Simulation summary

1. Ir₂Ni [Immm, orthorhombic], (001) slab, treated as non-magnetic: r2SCAN meta-GGA γ_surf 2.8 J/m^2